DFT results

crystal  symmetry  case  method  remark  result
AcN$_4$VZn$_2$  No. 121  -  DFT-PBEsol  -  lowest optical-branch frequency at the BZ center (negative for an imaginary mode) 134.7 cm^-1; average electronic part of the relative permittivity 9.355; n$_{avg}$ (long-wavelength limit, mean over directions) 3.059
TaTi$_3$Zn$_2$  No. 164  -  optPBE-vdW  -  formation enthalpy -0.08 eV/atom
BNi$_2$  No. 140  at 8 GPa  PBEsol+DMFT  -  long-time d-shell moment in the paramagnet (maximum over sites) 0.076 μB; largest unscreened (instantaneous) d-shell local moment 1.036 μB; quasiparticle mass enhancement 1/Z 1.342
Pd10ZnAg  C2/m  -  DFT-PBEsol  without LO-TO splitting  highest-frequency Γ mode without LO–TO splitting 231 cm^-1
Al$_3$AsGaSb$_3$  No. 156  -  PET-OMAD-S (machine-learned potential)  -  lowest optical-branch frequency at the BZ center (negative for an imaginary mode) 41.78 cm^-1
KLu$_2$NbO$_6$  No. 12  -  DFT-r2SCAN  -  V/N 13.4 Å3/atom
AgNiRuTa  No. 47  -  BEEF-vdW  -  V/N 14.9 Å3/atom
AlY$_2$Zn$_3$  No. 8  -  DFT-PBEsol  -  lowest optical-branch frequency at the BZ center (negative for an imaginary mode) 69.65 cm^-1; λ$_e$-ph 0.387; electron MFP at 300 K 5.446 nm
Ba$_3$Li$_4$P$_4$Sr  No. 12  -  DFT-PBEsol  -  V/N 23.9 Å3/atom
Co$_2$O$_6$Sr$_3$  No. 139  -  DFT-r2SCAN  doubtful: the run may have ended in a false, metastable or unconverged electronic or spin state  lowest optical-branch frequency at the BZ center (negative for an imaginary mode) -619.5 cm^-1
stannite CuInS$_4$Zn$_2$  No. 121  +2.4% uniaxial strain along [110]  DFT-r2SCAN  -  lowest optical-branch frequency at the BZ center (negative for an imaginary mode) 82.51 cm^-1
B$_4$InP$_4$Sb  No. 82  -  PET-OMAD-S (machine-learned potential)  -  modulus of rigidity (Hill average) 82.98 GPa; VRH-averaged elastic modulus E 204.2 GPa; C11 220.4 GPa; C12 66.12 GPa; C13 87.35 GPa; C33 212.9 GPa
Al$_4$As$_2$PSb  No. 121  -  GFN1-xTB (tight binding)  -  bulk elastic modulus 70 GPa
S$_3$SeSn$_2$  No. 2  -0.8% biaxial strain in the (100) plane  rVV10  -  lowest optical-branch frequency at the BZ center (negative for an imaginary mode) 59.51 cm^-1
B$_2$Fe$_2$Ni  No. 10  -  r2SCAN+rVV10  -  V/N 8.7 Å3/atom
CdMgTe$_3$Zn  No. 44  -  PET-MAD-S 1.6 (machine-learned potential)  -  V/N 32.3 Å3/atom